DFT results

* AgLiSb2F12 in R-3m, at 7.5 gigapascals: HSE06@PBE calculated VBM–CBM gap 3.63 eV